Calculated properties

crystal; method; distance to the closest Pd atom at the transition state for the easiest surface hop [angstrom]; height above the topmost atom of the clean surface at the saddle point of the lowest-barrier hop [angstrom]; QTAIM (Bader) charge at the saddle point of the lowest-barrier hop [e]; adatom local spin magnetic moment, magnitude, by Hirshfeld analysis at the saddle of the minimum-barrier hop [μ_B]
Sb monomer on Pd(100); GGA-PBEsol; 2.45; 1.90; 0.54; 0.00